DFT results

CaMg2SbAs (space group P3m1) | r²SCAN+rVV10 | distance between the nearest magnesium and arsenic atoms 2.70 angstrom | distance between the nearest magnesium and antimony atoms 2.78 angstrom | distance between the nearest calcium and arsenic atoms 3.13 angstrom
C15H17AgN2O2S (space group P-1) | r²SCAN+rVV10 | distance between the nearest carbon and hydrogen atoms 1.08 angstrom | distance between the nearest carbon and nitrogen atoms 1.34 angstrom | nearest-neighbour C–C distance 1.38 angstrom | distance between the nearest oxygen and sulfur atoms 1.45 angstrom | distance between the nearest silver and nitrogen atoms 2.10 angstrom